Calculated properties

formula, space group, case, method, remark, result
CaZnGa2, "R-3m, rhombohedral", -, PET-OMAD-S (machine-learned potential), without LO-TO splitting, highest phonon wavenumber at q = 0 (without LO–TO splitting) 209 cm-1
K2BeGeTe4, "I-4, tetragonal", -, DFT (PBEsol), -, computed electronic band gap 0.9 eV
Mg3VO4, "P2/c, monoclinic", -, WC, doubtful: it includes the strain energy of another functional's geometry, formation energy from the elements -2.5 eV/atom
Ti3Pt4, "I4/mmm, tetragonal", -, HSE06 hybrid DFT, -, electronic DOS in a window of about ±0.2 eV centered on the Fermi energy 0.432 states/eV per atom
HfNbMoN3, "P312, trigonal", -, HSE06 hybrid DFT, -, softest optical mode frequency at q = 0 (negative if unstable) 122.0 cm-1
K2AuCuS2, C2/m, -, r2SCAN meta-GGA, without LO-TO splitting, highest phonon wavenumber at q = 0 (without LO–TO splitting) 398 cm-1
rubidium dibromoiodide, "P6_3/mmc, hexagonal", at the lattice parameters of KIBr2, HSE06 hybrid DFT, -, computed electronic band gap 3.0 eV
Ta8AlGaGe2, "P422, tetragonal", "ε_biax = +2.4% in the (001) plane, all other strains zero", r2SCAN meta-GGA, -, softest optical mode frequency at q = 0 (negative if unstable) 86.47 cm-1
BeSe2, C2/m, -, SCAN+rVV10, -, atomic volume 19 Å³/atom
Ti3GeO8, "Pmmm, orthorhombic", -, DFT (PBEsol), -, ⟨ε∞⟩ 6.943; long-wavelength refractive index n∞ averaged over polarisation directions 2.635
ScSbSe, "P4/nmm, tetragonal", under uniaxial strain of +4.5% in the [001] direction, HISS+SOC, -, electronic DOS in a window of about ±0.2 eV centered on the Fermi energy 0.343 states/eV per atom; tension-positive uniaxial stress 4.196 GPa
NaNCO, Cmcm, -, PBE0, -, computed electronic band gap 6.9 eV